At the r2SCAN+rVV10 level, Cd₃MgTe₆Zn₂ (P31m, #157) (remark: doubtful: it includes the strain energy of another functional's geometry) shows an enthalpy of mixing ΔH_mix from the P3m1 end members CdZnTe₂ and CdMgTe₂ of -0.393 meV/atom.